| compound | space group | case | method | vacuum work function [eV] |
|---|---|---|---|---|
| BaPd2Ga(10-10) surface | P6_3/mmc | 3.8 Å thick layer | PBEsol | 2.75 |
| ordered Zr0.8Ti0.2Zn(110) surface | P4/mmm | 6.9 Å thick layer | HSE06 | 4.25 |
| MgZr2 | C2/m | (10-11) surface, 13.7 Å film | MGGAC | 3.80 |
| HfTa2Nb2 | - | (0001)-oriented slab, ~10 Å thick, indexed on the ordered crystal's axes, outermost Ta replaced by Mo | rev-vdW-DF2 | 4.51 |